We ran GGA-PBE on TaRuCu2 (P4/mmm, No. 123) and found that its frequency of the lowest Γ-point optical mode (negative values denote imaginary frequencies) is 134.1 1/cm.

When ordered In0.5Ga0.5P (P3m1, No. 156) is calculated with r²SCAN, the frequency of the lowest Γ-point optical mode (negative values denote imaginary frequencies) is 47.96 1/cm.

When Sr2CoTeO6 (I4/m, No. 87) is calculated with MACE-MPA-0 (machine-learned potential), the frequency of the lowest Γ-point optical mode (negative values denote imaginary frequencies) is -52.09 1/cm.

When WMoCo6 (P-6m2) is calculated with EAM (force field), the frequency of the lowest Γ-point optical mode (negative values denote imaginary frequencies) is -90.05 1/cm.

When InCu3O2 (R-3m, No. 166) (2.5 GPa) is calculated with PET-OMAD-S (machine-learned potential), the frequency of the lowest Γ-point optical mode (negative values denote imaginary frequencies) is 74.89 1/cm.

We ran PW91 on CdPbTe2 (R3m, No. 160) and found that its frequency of the lowest Γ-point optical mode (negative values denote imaginary frequencies) is 13.17 1/cm.

We ran GGA-PBEsol on cubic perovskite YAlO3 (Pm-3m, No. 221) and found that its frequency of the lowest Γ-point optical mode (negative values denote imaginary frequencies) is -80.07 1/cm.

When BaSO3 (P2_1/m, No. 11) is calculated with GGA-PBEsol, the frequency of the lowest Γ-point optical mode (negative values denote imaginary frequencies) is 76.71 1/cm, the ⟨ε∞⟩ is 3.231 and the orientationally averaged refractive index in the long-wavelength limit is 1.798.

When CaBSiN (P4/nmm, No. 129) is calculated with PET-OMAD-S (machine-learned potential), the frequency of the lowest Γ-point optical mode (negative values denote imaginary frequencies) is 120.0 1/cm.

When AlGa2N3 (Imm2, No. 44) (+1% biaxial strain parallel to (001)) is calculated with GGA-PBEsol, the frequency of the lowest Γ-point optical mode (negative values denote imaginary frequencies) is 176.1 1/cm, the ⟨ε∞⟩ is 5.479 and the orientationally averaged refractive index in the long-wavelength limit is 2.341.

We ran SevenNet-l3i5+D3(BJ) (machine-learned potential) on In2SeS (R3m) (+1.12% shear strain between [1-100] and [0001]) and found that its frequency of the lowest Γ-point optical mode (negative values denote imaginary frequencies) is 34.09 1/cm.

When RuTiAl2 (Fm-3m, No. 225) is calculated with GGA-PBEsol, the frequency of the lowest Γ-point optical mode (negative values denote imaginary frequencies) is 145.7 1/cm.

When hexagonal delafossite CuScO2 is calculated with GGA-PBEsol, the frequency of the lowest Γ-point optical mode (negative values denote imaginary frequencies) is 51.81 1/cm, the ⟨ε∞⟩ is 6.048, the orientationally averaged refractive index in the long-wavelength limit is 2.459 and the refractive index difference ne − no is -0.163.

We ran PET-MAD-S 1.6 (machine-learned potential) on rock-salt HfC (under +2.25% shear between [001] and [110]) and found that its frequency of the lowest Γ-point optical mode (negative values denote imaginary frequencies) is 407.8 1/cm.

We ran GFN1-xTB (tight binding) on WMoSe4 (Pmmn) (-0.5% uniaxial strain along [010]) and found that its frequency of the lowest Γ-point optical mode (negative values denote imaginary frequencies) is 21.25 1/cm.

When PtAg3 (Pm-3m, No. 221) (+0.75% biaxial strain parallel to (001)) is calculated with EAM (force field), the frequency of the lowest Γ-point optical mode (negative values denote imaginary frequencies) is 98.63 1/cm.